Computed values

Within DFT-r2SCAN, InGaZnO4 (R3m) with Ti on 4% of the In sites (4.9×10²⁰ cm⁻³) (crystal with Ga and Zn in separate layers, periodic array of neutral dopants, at the undoped r2SCAN lattice, site symmetry 3m) (remark: not checked against measurements) is found to have an average Ti nearest-neighbor distance of 2.017 Å, a length of the shortest bond to titanium of 1.959 Å, a maximum Ti–ligand bond length of 2.074 Å, a distance of Ti from the ideal lattice position of 0.09 Å and an avg. NN bond length of the replaced host atom (undoped) of 2.188 Å.
Si (Fd-3m) substitutionally doped with 1.5×10²¹ cm⁻³ Ti (3.12 at.%) (periodic dopant array, charge state q = 0, cell fixed to the undoped r2SCAN lattice, local symmetry -43m) was studied in DFT-r2SCAN (remark: not checked against measurements), where its average Ti nearest-neighbor distance equals 2.499 Å, its distance of Ti from the ideal lattice position equals 0.00 Å and its avg. NN bond length of the replaced host atom (undoped) equals 2.357 Å.